compound, space group, system, method, "S (900 K, doping 1e+18 cm⁻³) [μV/K]", "S (900 K, doping 1e+19 cm⁻³) [μV/K]", "S (900 K, doping 1e+20 cm⁻³) [μV/K]"
Ag2Al2TeSe3, C2, electrons, HSE06 + SOC, -411, -221, -78